| Formula | Symmetry | System | Functional | Remark | Result |
|---|---|---|---|---|---|
| tetragonal TiBaO3 | #99 | P_{O} center, site multiplicity 1, Wyckoff letter b, coordinates 0.5, 0.5, 0.04 | r2SCAN with HSE06 band edges | further charges may be stable; By its imaginary polar vibration the perfect crystal would distort at 0 K, and these numbers are for the undistorted form | emission width at 300 K (hole capture at charge -1) 0.56 eV |
| Sr5Ge2N6 | #15 | C_{N} center, Wyckoff site 8f, x = 0.22, y = 0.07, z = 0.44 | r2SCAN with HSE06 band edges | - | emission width at 300 K (hole capture at charge -1) 0.47 eV |
| NbLaCa2O6 | #7 | Cr_{Nb} center | r2SCAN with HSE06 band edges | - | emission width at 300 K (hole capture at charge -2) 0.66 eV |
| PtOF2 | Pca21 | Ni on Pt's site | r2SCAN+rVV10 with HSE06 band edges | further charges may be stable | emission width at 300 K (electron capture at charge 0) 0.28 eV |
| BaB2Se4 | #9 | Se_{i} center | r2SCAN+rVV10 with HSE06 band edges | - | emission width at 300 K (electron capture at charge +2) 0.52 eV |
| Ti3Ba4O10 | #42 | C_{O} center, 8d site (0.24, 0, 0.27) | r2SCAN with HSE06 band edges | further charges may be stable | emission width at 300 K (hole capture at charge 0) 0.70 eV |
| MgO | - | Hf_{Mg} center | HSE06 | - | emission width at 300 K (hole capture at charge +1) 0.77 eV |
| MgCN2 | #166 | Li_{Mg} center | r2SCAN with HSE06 band edges | further charges may be stable | emission width at 300 K (electron capture at charge 0) 0.54 eV |
| BaSr2F6 | I4/mmm | S on F's site, site 4d at 0 0.5 0.25 | r2SCAN with HSE06 band edges | further charges may be stable | emission width at 300 K (hole capture at charge -1) 0.67 eV |
| CdMg2S3 | #43 | V_{Cd} center | r2SCAN with HSE06 band edges | further charges may be stable | emission width at 300 K (electron capture at charge -1) 0.45 eV |
| GaBiTe | #8 | V_{Te} center, on the 2a site, fractional coordinates 0.78, 0, 0.21 | r2SCAN+rVV10 with HSE06 band edges | - | emission width at 300 K (hole capture at charge -1) 0.22 eV |
| Ti2Ca3O7 | #36 | O_{i} center | r2SCAN with HSE06 band edges | - | emission width at 300 K (hole capture at charge -2) 0.66 eV |
| AlN | - | Ni_{i} center | HSE06 | - | emission width at 300 K (hole capture at charge 0) 0.68 eV |
| CdSO4·H2O | #14 | In_{Cd} center | r2SCAN with HSE06 band edges | - | emission width at 300 K (hole capture at charge -1) 0.84 eV |
| Ba3AlB3O9 | #148 | V_{Ba} center | r2SCAN with HSE06 band edges | - | emission width at 300 K (electron capture at charge -1) 0.79 eV |
| InScS3 | #36 | S_{In} center | r2SCAN+rVV10 with HSE06 band edges | - | emission width at 300 K (electron capture at charge 0) 0.46 eV |
| ZnSe | - | Cu_{Zn} center | r2SCAN with HSE06 band edges | further charges may be stable | emission width at 300 K (electron capture at charge 0) 0.26 eV |
| zinc-blende ZnS | F-43m | Ge on S's site | r2SCAN with HSE06 band edges | - | emission width at 300 K (electron capture at charge +1) 0.40 eV |
| BiI3 | P-31m | Zr on Bi's site | r2SCAN+rVV10 with HSE06 band edges | - | emission width at 300 K (hole capture at charge 0) 0.28 eV |
| La2Pd2O5 | P42/m | interstitial Pd | r2SCAN with HSE06 band edges | further charges may be stable | emission width at 300 K (electron capture at charge +2) 0.28 eV |
| ZnMg2Te3 | #9 | V_{Mg} center, on the 4a site, fractional coordinates 0, 0.08, 0 | r2SCAN+rVV10 with HSE06 band edges | - | emission width at 300 K (electron capture at charge -1) 0.32 eV |
| clinopyroxene ZnSiO3 | - | N_{O} center, Wyckoff site 8f, x = 0.14, y = 0.47, z = 0.47 | r2SCAN with HSE06 band edges | - | emission width at 300 K (electron capture at charge 0) 0.79 eV |
| InSbS | C2/m | S vacancy | r2SCAN+rVV10 with HSE06 band edges | - | emission width at 300 K (hole capture at charge -1) 0.34 eV |
| double perovskite WCaSr2O6 | #14 | V_{Sr} center | r2SCAN with HSE06 band edges | - | emission width at 300 K (electron capture at charge -1) 0.79 eV |
| hexagonal RbMgF3 | P63/mmc | interstitial F | r2SCAN with HSE06 band edges | - | emission width at 300 K (electron capture at charge 0) 0.92 eV |
| SrTeO4 | Pbcn | O vacancy, site 8d at 0.21 0.33 0.13 | r2SCAN with HSE06 band edges | further charges may be stable | emission width at 300 K (electron capture at charge +1) 0.73 eV |
| corundum (Al2O3) | - | Ti_{Al} center | r2SCAN with HSE06 band edges | - | emission width at 300 K (hole capture at charge 0) 0.79 eV |
| Si2CN4 | #41 | B_{C} center | DD-RSH-CAM | further charges may be stable | emission width at 300 K (electron capture at charge 0) 0.69 eV |
| ScCa2SbO6 | #14 | V_{O} center, 4e (0.36, 0.21, 0.05) | r2SCAN with HSE06 band edges | further charges may be stable | emission width at 300 K (electron capture at charge +1) 0.72 eV |
| YF3 | P-3c1 | interstitial Y | r2SCAN with HSE06 band edges | - | emission width at 300 K (hole capture at charge +2) 0.71 eV |
| AgInTeS | Cc, no. 9 | samarium incorporated on the silver sublattice | r2SCAN+rVV10 with HSE06 band edges | further charges may be stable | emission width at 300 K (hole capture at charge 0) 0.37 eV |
| SnBa5Te6 | #12 | In_{Sn} center | r2SCAN+rVV10 with HSE06 band edges | - | emission width at 300 K (electron capture at charge 0) 0.35 eV |